At the HSE06 on r2SCAN geometries level, an O atom (bonded to 3 Ga; 3.20 Å from the defect) at an O vacancy holding two H (charge +2; as one H on metal and a hydroxyl; the missing O was bonded to 3 Ga; nearest metals Ga at 1.8 Å, Ga at 1.9 Å, Ga at 2.3 Å, Ga at 3.0 Å and Ga at 3.7 Å) in Ga2O3 with an amorphous structure (remark: such values missed their lab check; a learned potential made the glass) shows a quadrupole coupling C_Q of ¹⁷O of 4.99 MHz.

According to DFT (r2SCAN), an O atom (bonded to 1 In and 2 Ga; 3.94 Å from the defect) at an O vacancy holding two H (charge 0; as two H on metals; the missing O was bonded to 1 In and 2 Ga; nearest metals Ga at 2.0 Å, Ga at 2.2 Å, In at 2.3 Å, Ga at 2.8 Å and Ga at 3.5 Å) in amorphous indium gallium oxide with an atomic In:Ga ratio of 1:2 (remark: such values missed their lab check; a learned potential made the glass) has a quadrupole coupling C_Q of ¹⁷O of 4.34 MHz and a field-gradient asymmetry η of 0.48.